First-principles data

Crystal & Symmetry & Case & Theory & Remark & Result \\
\hline
bare Si(100), with buckled dimers (p(2×2)) versus amorphous Si3N4 with 4.3 NH2 and 4.3 NH per nm² & - & initial uptake of PH3 with no inhibitor, precursor at 10 Pa & transition-state theory on r²SCAN+rVV10 (no better than guessing on published processes) & this method missed its lab check on sticking probabilities; first steps on ideal surfaces, not a film's selectivity; one patch of a glass that a learned potential made; the limits are for a further step that takes 1 s or no time; the slab has a lower form; this approach missed its lab check on selectivity; uptake on Si3N4 may be too low; uptake on bare Si may be too low & lower bound on log10 of the ratio of the uptake rate on bare Si to that on Si$_3$N$_4$ at 400 °C 9.8; lower bound on log10 of the ratio of the uptake rate on bare Si to that on Si$_3$N$_4$ at 500 °C 7.5; lower bound on log10 of the ratio of the uptake rate on bare Si to that on Si$_3$N$_4$ at 600 °C 5.3; upper-bound log10 relative uptake rate on clean, unpassivated Si with respect to Si$_3$N$_4$ at 400 °C 16.8; upper-bound log10 relative uptake rate on clean, unpassivated Si with respect to Si$_3$N$_4$ at 500 °C 16.7; upper-bound log10 relative uptake rate on clean, unpassivated Si with respect to Si$_3$N$_4$ at 600 °C 15.9 \\
clean Ru(0001) & - & reaction RuCp2 → C10H9Ru* + H* (by C-H scission; RuCp2 = bis(cyclopentadienyl)ruthenium) at a full inhibitor layer of 3-hexyne (bound by hexyne → C6H9* + ½ H2; 3.2 per nm²), 1.57 nm² cell & r²SCAN+rVV10 & not checked against measurements; the inhibitors move aside, over an unknown barrier & reaction energy from the separated reactants to the adsorbed products 1.37 eV \\
CH3NC(CH3)NCO adsorbed on Cu(111) & - & - & RPBE//rev-vdW-DF2 & the same calculation in rev-vdW-DF2 missed its lab check & adsorption energy ΔE$_{ads}$ (exothermic negative) 0.22 eV; ΔE$_{form}$ (ref. CH$_4$(g), NH$_3$(g), H$_2$O(g), H$_2$(g)) 7.43 eV \\
amorphous InGaZnO4 (cooled at 3 K/ps) & - & Zn atom (bonded to 5 O and 1 H; to 5 O without the defect; 1.82 Å from the defect) at interstitial H (charge -1; as H on metal; nearest metals Zn at 1.6 Å, Zn at 1.8 Å, Ga at 3.0 Å, Zn at 3.4 Å and Zn at 3.4 Å) & r²SCAN & such values missed their lab check; a learned potential made the glass; usually not the lowest form at this charge; includes a lasting rearrangement of the glass & QCC C_Q for Zn-67 11.3 MHz; EFG asymmetry parameter η 0.56 \\
gas-phase reaction ZnH(nPr) → ZnH + nPr & - & - & a collision-limit estimate on ωB97M-V//PBE0-D3(BJ) & not checked against measurements & log₁₀ of the upper-bound high-pressure-limit rate coefficient in s⁻¹ at 200 °C -13.4; log₁₀ of the upper-bound high-pressure-limit rate coefficient in s⁻¹ at 300 °C -7.9; log₁₀ of the upper-bound high-pressure-limit rate coefficient in s⁻¹ at 400 °C -4.0 \\
gaseous NiF(dmap) & - & name: (1-dimethylamino-2-propoxo)fluoronickel & B2GP-PLYP-D3(BJ)//ωB97X-D3(BJ) & not checked against measurements; the double hybrid and the other functionals disagree; spin-contaminated; an electronic state is unsure & EA_v -0.33 eV \\
C & No. 227 & substitutional Sb on the C site at the (111) intrinsic stacking fault, charge +1 & HSE06 on r²SCAN geometries (VASP) & not checked against measurements & segregation energy at the site closest to the fault plane (negative = bound) -0.753 eV \\
ScPtGa & No. 62 & r2SCAN structure, axes b < a < c & r²SCAN + spin-orbit coupling + Boltzmann transport with a constant mean free path & the same calculation in r2SCAN missed its lab check; a component's sign depends on the scattering that is assumed; so anisotropic that a polycrystal's value can lie far from the mean & ordinary Hall coefficient R$_0$ at 295 K in a weak field parallel to a (negative for electron-like carriers) 3.61 ×10⁻¹⁰ m³/C; ordinary R$_H$ (B ∥ b, B → 0, 295 K) -0.423 ×10⁻¹⁰ m³/C; initial slope dρ_H/dB of the ordinary Hall resistivity at 295 K for B ∥ c (negative if electron-like) -0.627 ×10⁻¹⁰ m³/C; orientation-averaged normal Hall coefficient at 295 K (low field, negative for n-type conduction) 0.854 ×10⁻¹⁰ m³/C \\